DFT results

At the r2SCAN level, a Zn atom (bonded to 4 O at 1.92 to 2.06 Å) in amorphous In-Ga-Zn oxide (In:Ga:Zn = 1:1:4) (defect-free, quenched sample 6) (remark: such values missed their lab check; a learned potential made the glass) shows a quadrupole coupling C_Q of ⁶⁷Zn of 17.9 MHz and a field-gradient asymmetry η of 0.70.